First-principles data

crystal  symmetry  functional  pressure coefficient of the highest zone-center phonon frequency [cm⁻¹ per GPa]  Grüneisen parameter γ of the highest Γ-point mode  pressure slope dν/dP of the highest-wavenumber Raman band [cm⁻¹ per GPa]  lowest mode Grüneisen parameter among Γ-point phonons above 50 cm⁻¹  bulk modulus under hydrostatic pressure [GPa]  maximum phonon frequency ω_max at the Gamma point (no NAC) [cm-1]
Ba16AuZr3O24  P-1  r²SCAN  5.04  0.71  4.83  0.59  81  575